Simulation summary

GaN, complex formed by B on the Ga site and F on the N site, charge +2, Cs symmetry; PBEsol at r²SCAN's lattice; ⟨d(B–N)⟩ over 3 N neighbors of the defect B 1.529 Å; ⟨d(F–Ga)⟩ over 3 Ga neighbors of the defect F 2.102 Å
β-Si3N4 (P63/m), complex formed by B on the Si site and a N vacancy defect, charge +2, Cs symmetry; RPBE at r²SCAN's lattice; ⟨d(B–N)⟩ over 3 N neighbors of the defect B 1.486 Å